Simulation summary

Task: estimate the r2SCAN with semicore states result for an O atom (bonded to 3 Ga and 1 Zn at 1.91 to 2.08 Å) in a-InGaZnO (In:Ga:Zn = 1:2:1) (defect-free, melt-quenched sample 5) (remark: such values missed their lab check; a learned potential made the glass).
Answer: ¹⁷O quadrupolar coupling constant C_Q -2.12 MHz

Q: What does r²SCAN give for an O atom (bonded to 4 In; 2.78 Å from the defect) at an O vacancy (charge 0; the missing O was bonded to 3 In and 1 Zn; nearest metals In at 1.6 Å, In at 2.1 Å, In at 2.4 Å, Zn at 2.7 Å and In at 3.7 Å) in amorphous In-Zn oxide (In:Zn = 2:1) (remark: such values missed their lab check; a learned potential made the glass; it may ionize in a larger cell)?
A: The ¹⁷O quadrupolar coupling constant C_Q is 3.08 MHz and the EFG tensor asymmetry is 0.56.

Task: estimate the r²SCAN result for an O atom (bonded to 2 In and 2 Ga; 3.91 Å from the defect) at interstitial H (charge +1; as a hydroxyl; nearest metals Ga at 2.4 Å, Ga at 2.4 Å, Ga at 2.4 Å, In at 2.8 Å and In at 2.9 Å) in amorphous indium gallium oxide with an atomic In:Ga ratio of 2:1 (remark: such values missed their lab check; a learned potential made the glass).
Answer: ¹⁷O quadrupolar coupling constant C_Q 3.26 MHz and EFG tensor asymmetry 0.88

Q: What does r²SCAN give for an O atom (bonded to 2 In and 2 Zn; 3.12 Å from the defect) at an O vacancy holding one H (charge -1; as H on metal; the missing O was bonded to 4 In; nearest metals In at 1.9 Å, In at 2.0 Å, In at 2.3 Å, In at 2.9 Å and Zn at 3.7 Å) in amorphous indium zinc oxide with an atomic In:Zn ratio of 5:1 (remark: such values missed their lab check; a learned potential made the glass; it may ionize in a larger cell; metals trap two of the electrons, and in HSE06 such forms are almost never as stable as charge +1)?
A: The ¹⁷O quadrupolar coupling constant C_Q is 2.06 MHz and the EFG tensor asymmetry is 0.26.

Task: estimate the LAK on r2SCAN geometries result for an O atom (bonded to 2 Ga and 1 Zn at 1.84 to 1.93 Å) in a-InGaZnO (In:Ga:Zn = 1:4:1) (defect-free, melt-quenched sample 4) (remark: such values missed their lab check; a learned potential made the glass).
Answer: ¹⁷O quadrupolar coupling constant C_Q 4.81 MHz

Task: estimate the r²SCAN result for an O atom (bonded to 3 In and 1 Zn; 3.96 Å from the defect) at interstitial H (charge +1; as a hydroxyl; nearest metals Zn at 2.4 Å, In at 2.5 Å, Zn at 2.7 Å, In at 2.7 Å and Ga at 3.0 Å) in a-InGaZnO (In:Ga:Zn = 2:1:3) (remark: such values missed their lab check; a learned potential made the glass; includes a lasting rearrangement of the glass; the sign means little, as η is near 1).
Answer: ¹⁷O quadrupolar coupling constant C_Q 2.48 MHz and EFG tensor asymmetry 0.92

Q: What does LAK on r2SCAN geometries give for an O atom (bonded to 1 In and 3 Zn; 3.74 Å from the defect) at an O vacancy (charge 0; the missing O was bonded to 2 In and 2 Zn; nearest metals In at 1.7 Å, Zn at 1.9 Å, Zn at 2.1 Å, In at 2.9 Å and Zn at 3.2 Å) in amorphous In-Zn oxide (In:Zn = 1:5) (remark: such values missed their lab check; a learned potential made the glass; it may ionize in a larger cell)?
A: The ¹⁷O quadrupolar coupling constant C_Q is 2.55 MHz.

Q: What does HSE06 on r2SCAN geometries give for an O atom (bonded to 1 In and 2 Ga; 3.26 Å from the defect) at an O vacancy (charge 0; the missing O was bonded to 2 In and 1 Ga; nearest metals Ga at 1.6 Å, In at 1.7 Å, In at 2.7 Å, In at 2.9 Å and Ga at 3.4 Å) in amorphous In-Ga oxide (In:Ga = 1:2) (remark: such values missed their lab check; a learned potential made the glass)?
A: The ¹⁷O quadrupolar coupling constant C_Q is 6.32 MHz.